DFT results

[PBEsol] Pd4Se3S5 in R3, +3% biaxial strain in the (10-10) plane, other dimensions held: density of states within about 0.4 eV of the Fermi level = 0.592 states/eV per atom, energy relative to the unstrained cell = 20.27 meV/atom, mean in-plane stress, positive in tension = 5.943 GPa